Q: What does DFT (r2SCAN) give for an In atom (bonded to 6 O; 3.54 Å from the defect) at an O vacancy holding one H (charge +1; as H on metal; the missing O was bonded to 4 In; nearest metals In at 2.1 Å, In at 2.2 Å, In at 2.2 Å, In at 2.4 Å and In at 3.8 Å) in In-Zn-O in the amorphous phase (In:Zn at. ratio 5:1) (remark: such values missed their lab check, which had only other elements; a learned potential made the glass; includes a lasting rearrangement of the glass; the sign means little, as η is near 1)?
A: The ¹¹⁵In NMR quadrupolar coupling parameter C_Q is -89 MHz and the electric field gradient asymmetry parameter is 0.93.

Task: estimate the DFT (r2SCAN) result for an In atom (bonded to 5 O; 3.04 Å from the defect) at interstitial H (charge -1; as H on metal; nearest metals In at 1.7 Å, Ga at 2.6 Å, In at 2.8 Å, In at 3.0 Å and In at 3.4 Å) in In-Ga-O in the amorphous phase (In:Ga at. ratio 2:1) (remark: such values missed their lab check, which had only other elements; a learned potential made the glass; usually not the lowest form at this charge; includes a lasting rearrangement of the glass).
Answer: ¹¹⁵In NMR quadrupolar coupling parameter C_Q -223 MHz and electric field gradient asymmetry parameter 0.68

Task: estimate the DFT (r2SCAN) result for an In atom (neighbours O at 2.07, 2.09, 2.21, 2.22, 2.26 and 2.47 Å; nearest metal Ga at 2.95 Å; 3.39 Å from the defect) at an O vacancy (charge +2; the missing O was bonded to 1 In and 2 Ga; nearest metals Ga at 1.8 Å, Ga at 2.3 Å, In at 2.5 Å, In at 3.1 Å and In at 3.4 Å) in In-Ga-O in the amorphous phase (In:Ga at. ratio 1:1) (remark: such values missed their lab check, which had only other elements; a learned potential made the glass).
Answer: ¹¹⁵In NMR quadrupolar coupling parameter C_Q -285 MHz and electric field gradient asymmetry parameter 0.32

Task: estimate the HSE06 on r2SCAN geometries result for an In atom (bonded to 5 O and 1 H; to 6 O without the defect; 2.01 Å from the defect) at an O vacancy holding one H (charge +1; as H on metal; the missing O was bonded to 1 In and 2 Ga; nearest metals Ga at 1.9 Å, In at 2.3 Å, Ga at 2.5 Å, Ga at 2.8 Å and Ga at 3.5 Å) in In-Ga-O in the amorphous phase (In:Ga at. ratio 1:2) (remark: such values missed their lab check, which had only other elements; a learned potential made the glass).
Answer: ¹¹⁵In NMR quadrupolar coupling parameter C_Q -190 MHz

Q: What does LAK on r2SCAN geometries give for an In atom (bonded to 5 O; 2.98 Å from the defect) at an O vacancy (charge +2; the missing O was bonded to 2 In and 1 Zn; nearest metals In at 2.4 Å, Zn at 2.6 Å, In at 2.8 Å, In at 3.0 Å and In at 3.1 Å) in In-Zn-O in the amorphous phase (In:Zn at. ratio 2:1) (remark: such values missed their lab check, which had only other elements; a learned potential made the glass)?
A: The ¹¹⁵In NMR quadrupolar coupling parameter C_Q is 148 MHz.

Task: estimate the DFT (r2SCAN) result for an In atom (bonded to 6 O; 2.56 Å from the defect) at interstitial H (charge -1; as a hydroxyl; nearest metals In at 2.6 Å, In at 2.6 Å, Ga at 2.7 Å, In at 2.7 Å and Ga at 3.0 Å) in amorphous 3:2:1 indium-gallium-zinc oxide (remark: such values missed their lab check, which had only other elements; a learned potential made the glass; it may ionize in a larger cell; metals trap two of the electrons, and in HSE06 such forms are almost never as stable as charge +1).
Answer: ¹¹⁵In NMR quadrupolar coupling parameter C_Q -139 MHz and electric field gradient asymmetry parameter 0.34

Q: What does DFT (r2SCAN) give for an In atom (bonded to 5 O; 2.98 Å from the defect) at interstitial H (charge -1; as a hydroxyl; nearest metals In at 2.6 Å, In at 2.7 Å, In at 2.8 Å, In at 2.8 Å and In at 2.9 Å) in glassy In2O3 (remark: such values missed their lab check, which had only other elements; a learned potential made the glass; metals trap two of the electrons, and in HSE06 such forms are almost never as stable as charge +1; includes a lasting rearrangement of the glass)?
A: The ¹¹⁵In NMR quadrupolar coupling parameter C_Q is -145 MHz and the electric field gradient asymmetry parameter is 0.25.